crystal; case; method; remark; result
H-saturated Si(100)-(2×1) dimer surface, one H per dimer atom; reaction Si-H* + MoO2Cl2 → Si-Cl* + MoHO2Cl (ligand's swap with surface hydrogen), 1.18 nm² surface cell; transition-state theory on r²SCAN+rVV10; not checked against measurements; "log10 of the reaction rate per free site in s⁻¹ from the gas at 1 Torr and 100 °C -7.9; log10 of the reaction rate per free site in s⁻¹ from the gas at 1 Torr and 200 °C -6.1; log10 of the reaction rate per free site in s⁻¹ from the gas at 1 Torr and 300 °C -4.9; log10 of the reaction rate per free site in s⁻¹ from the gas at 1 Torr and 400 °C -4.1; common logarithm of the rate constant in s⁻¹ for the adsorbed reactant to cross the barrier at 100 °C -1.2; common logarithm of the rate constant in s⁻¹ for the adsorbed reactant to cross the barrier at 200 °C 1.6"
amorphous SiO₂ surface bearing 4.1 OH per square nanometre; "etch step (*O)2SiF2 + H2O(g) → (*O)SiF2(OH) + *OH (H2O breaking the Si-O back bond; once the site has reacted with 1 HF), reactant-state bonds at one Si centre: r(Si–F) = 1.57/1.58 Å, r(Si–O) = 1.59/1.61 Å, cell area = 1.45 nm²"; transition-state theory on rev-vdW-DF2//r²SCAN+rVV10; "r2SCAN+rVV10 missed its lab check on barriers; one patch of a glass that a learned potential made; one site of one small amorphous model; the surface is metastable, as it has a lower form"; "log10 of the reaction rate per free site (s⁻¹) from the gas at 1 Torr and 25 °C -6.6; log10 of the reaction rate per free site (s⁻¹) from the gas at 1 Torr and 250 °C -3.0; log10 of the reaction rate per free site (s⁻¹) from the gas at 1 Torr and 600 °C -1.0; lg(k/s⁻¹) at 25 °C, reactant already adsorbed -6.4; lg(k/s⁻¹) at 250 °C, reactant already adsorbed 1.5; lg(k/s⁻¹) at 600 °C, reactant already adsorbed 5.7"